Zr3Al in P63/mmc
functional: DFT-r2SCAN
magnetic moment: 0.00 μB per atom

Ra5Hg3Sb in I4/mmm
functional: r2SCAN+D4
magnetic moment: 0.00 μB per atom

Fe3Co2As4 in P42/m
functional: DFT-r2SCAN
magnetic moment: 1.08 μB per atom

Si3P2S3 in Fm-3m
functional: DFT-r2SCAN
magnetic moment: 0.00 μB per atom